DFT results

With rev-vdW-DF2, we obtain for Sn2SiC in P-6m2 an electronic density of states near the Fermi level (within about 0.2 eV) of 0.429 states/eV per atom and an avg. Fermi velocity v_F of 3.859 10⁵ m/s.
Calculations on BaSrZr2O6 in Amm2 with PBE yield an enthalpy of formation of -3.3 eV atom⁻¹.